First-principles data

Crystal & Symmetry & Theory & Result \\
\hline
Li$_{2}$In$_{2}$S$_{3}$Se & C2 & RS-DDH & calculated electronic band gap 3.4 eV \\
TlCdF$_{2}$Cl & P4mm & r²SCAN+rVV10 & volume per atom 21 Å³ per atom \\